Calculated properties

Formula	System	Method	Lowest Wiberg bond order from Hf to the ligand's carbonyl O	Highest Wiberg bond order from Hf to the ligand's carbonyl O	Lowest Hf–OH Wiberg bond index	Highest WBI among the Hf–OH bonds	Hf–O(water) Wiberg bond order
uncharged aqueous species [Hf(C5HF6O2)(OH)3(H2O)]	distorted octahedral, singlet, ligand bound by 2 carbonyl O; ligand, in any protonation state: hexafluoroacetylacetonate	ωB97M-V/SMD//B3LYP-D4 with no outer waters	0.35	0.39	0.85	0.88	0.29